DFT results

Crystal & Case & Functional & Remark & Initial-state In 1s binding energy relative to the average for indium in the defect-free film [eV] & ΔE$_{B}$(In 1s, initial state) with respect to the same site in the defect-free cell [eV] \\
\hline
a-InGaZnO$_{4}$ model prepared by cooling at 270 K/ps & In atom (bonded to 6 O; 2.03 Å from the defect) at an O vacancy (charge +2; the missing O was bonded to 3 In and 1 Ga; nearest metals In at 2.0 Å, In at 2.2 Å, Ga at 2.8 Å, In at 2.8 Å and In at 3.5 Å) & r2SCAN & not checked against measurements; a learned potential made the glass; the structure isn't a minimum in HSE06; includes a lasting rearrangement of the glass; without the cell's charged background, about 0.2 eV higher per unit of positive charge; with the core hole its sign may differ & 0.10 & -0.06 \\